First-principles data

PBEsol+DMFT run on TaIrNi (space group P63/mmc) finished: calculated band gap = 0.0 eV
PBEsol run on AlGaV2O8 (space group C2/m) finished: calculated band gap = 3.1 eV